{"compound": "CaFe2O4-type strontium yttrium oxide", "method": "r2SCAN", "clamped-ion dielectric permittivity ε(∞)": 3.85, "frequency of the lowest Γ-point optical mode [cm^-1]": 71, "top of the phonon spectrum at Γ with the LO–TO correction applied [cm^-1]": 628}
{"compound": "Ga7BN8", "space_group": "Cm", "method": "r2SCAN", "clamped-ion dielectric permittivity ε(∞)": 5.44, "frequency of the lowest Γ-point optical mode [cm^-1]": 144, "top of the phonon spectrum at Γ with the LO–TO correction applied [cm^-1]": 836, "mean infrared-active phonon frequency [cm^-1]": 521}
{"compound": "Mg3ZnTe4", "space_group": "P-43m", "method": "HSEsol", "clamped-ion dielectric permittivity ε(∞)": 5.57, "frequency of the lowest Γ-point optical mode [cm^-1]": 56, "top of the phonon spectrum at Γ with the LO–TO correction applied [cm^-1]": 296}
{"compound": "Ba2LuBiO6", "space_group": "R-3", "method": "r2SCAN", "clamped-ion dielectric permittivity ε(∞)": 4.60, "frequency of the lowest Γ-point optical mode [cm^-1]": 20, "top of the phonon spectrum at Γ with the LO–TO correction applied [cm^-1]": 687, "lowest polar phonon frequency [cm^-1]": 95, "static birefringence": 0.49}
{"compound": "Al5Sb3Te3", "space_group": "Cm", "method": "r2SCAN", "clamped-ion dielectric permittivity ε(∞)": 8.82, "frequency of the lowest Γ-point optical mode [cm^-1]": 50, "top of the phonon spectrum at Γ with the LO–TO correction applied [cm^-1]": 353, "mean infrared-active phonon frequency [cm^-1]": 225}
{"compound": "Cr8O21", "space_group": "P-1", "method": "HSE06, on the structure from r²SCAN", "clamped-ion dielectric permittivity ε(∞)": 4.02}
{"compound": "CoMnV4O12", "space_group": "C2", "method": "HSE06, on the structure from r²SCAN+U", "clamped-ion dielectric permittivity ε(∞)": 4.11}
{"compound": "MgZn4S5", "space_group": "P3m1", "method": "HSE06", "clamped-ion dielectric permittivity ε(∞)": 4.80, "frequency of the lowest Γ-point optical mode [cm^-1]": 26, "top of the phonon spectrum at Γ with the LO–TO correction applied [cm^-1]": 417}
{"compound": "La2Bi4O9", "space_group": "C2", "method": "r2SCAN", "clamped-ion dielectric permittivity ε(∞)": 5.50, "frequency of the lowest Γ-point optical mode [cm^-1]": 58, "top of the phonon spectrum at Γ with the LO–TO correction applied [cm^-1]": 601, "mean infrared-active phonon frequency [cm^-1]": 92}
{"compound": "Mg3MoO6", "space_group": "R3", "method": "r²SCANh", "clamped-ion dielectric permittivity ε(∞)": 4.01, "frequency of the lowest Γ-point optical mode [cm^-1]": 206, "top of the phonon spectrum at Γ with the LO–TO correction applied [cm^-1]": 834}
{"compound": "Cu2B2Se3S", "space_group": "C2", "method": "r2SCAN", "clamped-ion dielectric permittivity ε(∞)": 8.61, "frequency of the lowest Γ-point optical mode [cm^-1]": 78, "top of the phonon spectrum at Γ with the LO–TO correction applied [cm^-1]": 631}
{"compound": "defect chalcopyrite CdGa2Te4", "space_group": "I-4", "method": "HSEsol", "clamped-ion dielectric permittivity ε(∞)": 8.35, "frequency of the lowest Γ-point optical mode [cm^-1]": 53, "top of the phonon spectrum at Γ with the LO–TO correction applied [cm^-1]": 231}
{"compound": "LiLa3Ti2O9", "space_group": "P21/c", "method": "r²SCANh", "clamped-ion dielectric permittivity ε(∞)": 4.73, "frequency of the lowest Γ-point optical mode [cm^-1]": 65, "top of the phonon spectrum at Γ with the LO–TO correction applied [cm^-1]": 740}
{"compound": "triclinic zinc molybdate", "method": "HSE06", "clamped-ion dielectric permittivity ε(∞)": 3.25, "frequency of the lowest Γ-point optical mode [cm^-1]": 48, "top of the phonon spectrum at Γ with the LO–TO correction applied [cm^-1]": 1039}
{"compound": "LaTa3O9", "space_group": "Pnma", "method": "r²SCANh", "clamped-ion dielectric permittivity ε(∞)": 4.87, "frequency of the lowest Γ-point optical mode [cm^-1]": 14, "top of the phonon spectrum at Γ with the LO–TO correction applied [cm^-1]": 920}
{"compound": "Ba4Zr3O10", "space_group": "I4/mmm", "method": "r2SCAN", "clamped-ion dielectric permittivity ε(∞)": 4.32, "frequency of the lowest-lying optical mode [cm^-1]": 56, "top of the phonon spectrum at Γ with the LO–TO correction applied [cm^-1]": 697}
{"compound": "alpha-KNO3", "space_group": "Pnma", "method": "r²SCANh", "clamped-ion dielectric permittivity ε(∞)": 2.05, "frequency of the lowest Γ-point optical mode [cm^-1]": 57, "top of the phonon spectrum at Γ with the LO–TO correction applied [cm^-1]": 1519}
{"compound": "tetragonal BaO2", "space_group": "I4/mmm", "method": "r2SCAN", "clamped-ion dielectric permittivity ε(∞)": 3.36, "frequency of the lowest Γ-point optical mode [cm^-1]": 169, "top of the phonon spectrum at Γ with the LO–TO correction applied [cm^-1]": 908}
{"compound": "Na3WN3", "space_group": "Cc", "method": "r2SCAN", "clamped-ion dielectric permittivity ε(∞)": 4.21, "frequency of the lowest Γ-point optical mode [cm^-1]": 53, "top of the phonon spectrum at Γ with the LO–TO correction applied [cm^-1]": 1004, "lowest polar phonon frequency [cm^-1]": 53, "static birefringence": 0.507}
{"compound": "CaTm2O4", "space_group": "Pnma", "method": "HSE06", "clamped-ion dielectric permittivity ε(∞)": 3.68, "frequency of the lowest Γ-point optical mode [cm^-1]": 37, "top of the phonon spectrum at Γ with the LO–TO correction applied [cm^-1]": 674, "mean infrared-active phonon frequency [cm^-1]": 60}
{"compound": "YCu3Se3", "space_group": "R-3", "method": "HSE06", "clamped-ion dielectric permittivity ε(∞)": 8.24, "frequency of the lowest Γ-point optical mode [cm^-1]": 56, "top of the phonon spectrum at Γ with the LO–TO correction applied [cm^-1]": 230}
{"compound": "TaNbO4", "space_group": "C2/m", "method": "HSE06", "clamped-ion dielectric permittivity ε(∞)": 6.37, "frequency of the lowest Γ-point optical mode [cm^-1]": 102, "top of the phonon spectrum at Γ with the LO–TO correction applied [cm^-1]": 988}
{"compound": "Ra5Nb2O10", "space_group": "Cmc21", "method": "r²SCANh", "clamped-ion dielectric permittivity ε(∞)": 3.93, "frequency of the lowest Γ-point optical mode [cm^-1]": -74, "top of the phonon spectrum at Γ with the LO–TO correction applied [cm^-1]": 793}
{"compound": "BiZn2VO6", "space_group": "P-1", "method": "r2SCAN", "clamped-ion dielectric permittivity ε(∞)": 4.60, "frequency of the lowest Γ-point optical mode [cm^-1]": 65, "top of the phonon spectrum at Γ with the LO–TO correction applied [cm^-1]": 916}